Formula, Space group, Method, C_abs/V of a small sphere in water (400–700 nm) [μm²/μm³], C_abs/V of a small sphere in water (700–1350 nm) [μm²/μm³]
Ba2Ir2Zn3Ga, Cm, r2SCAN meta-GGA, 19, 6.5
ZrGa₂ intermetallic, Cmmm, r2SCAN meta-GGA, 11, 4.6
lanthanum ruthenium iridium germanide La₂Ru₃IrGe₄, P-4m2, r2SCAN meta-GGA, 15, 7.1
calcium platinum copper silicide Ca₂Pt₄CuSi₃, P-4m2, r2SCAN meta-GGA, 25, 5.9
copper bromide CuBr₃, P-1, r²SCAN+rVV10, 21, 7.6
NbW7, P4/mmm, r2SCAN meta-GGA, 11, 4.6
HfRh₄Zn₂Al intermetallic, P4/mmm, r2SCAN meta-GGA, 13, 5.4
SrIn4Ga3, P4/mmm, r2SCAN meta-GGA, 9.4, 3.8
BaNi2Ge2, C2/m, r2SCAN meta-GGA, 22, 6.3
Pt₂Ag₂Au₅ intermetallic, P-1, r2SCAN meta-GGA, 22, 4.6
W₂TeSe₃, Pm, r²SCAN+rVV10, 7.1, 3.6
Sc₄PTe₂Se, P2/m, r2SCAN meta-GGA, 16, 11
ThMn2Si2, I4/mmm, r2SCAN meta-GGA, 14, 4.4
Sc2MgAu3, P-3m1, r2SCAN meta-GGA, 30, 4.7
Ba₈Rh₃Pt intermetallic, R-3m, r²SCAN+rVV10, 23, 8.6
ScHfZr₂ intermetallic, R3m, r2SCAN meta-GGA, 16, 4.9